At the PBEsol level, BaAuIn5 (P4/mmm) shows an elastic constant C33 of 80.72 GPa, an elastic constant C44 of 17.46 GPa, a Poisson's ratio (Hill average) of 0.302, a longitudinal speed of sound in a polycrystal of 3.100 km/s, a transverse speed of sound in a polycrystal of 1.650 km/s and an elastic Debye temperature of 184.2 K. According to PBEsol, Hf₃CN₂ (P6̄2m) has an elastic constant C33 of 646.5 GPa, an elastic constant C44 of 51.05 GPa, a Drude plasma energy (mean over directions) of 4.644 eV, a Drude plasma energy (in the basal plane) of 4.215 eV, a Drude plasma energy (along c) of 5.402 eV and a resistivity times mean free path, ρλ (mean over directions) of 9.356 10⁻¹⁶ Ω m². At the PBEsol level, AgPdZr₄ (I422) shows an elastic constant C33 of 194.1 GPa, an elastic constant C44 of 25.32 GPa, a Poisson's ratio (Hill average) of 0.423, a longitudinal speed of sound in a polycrystal of 4.378 km/s, a transverse speed of sound in a polycrystal of 1.601 km/s and an elastic Debye temperature of 199.4 K. At the HSE06 level, ZnFe₂Ti₃ (P4/mmm) shows an elastic constant C33 of 262.4 GPa, an elastic constant C44 of 124.3 GPa, a Poisson's ratio (Hill average) of 0.230, a longitudinal speed of sound in a polycrystal of 7.074 km/s, a transverse speed of sound in a polycrystal of 4.188 km/s and an elastic Debye temperature of 580.6 K.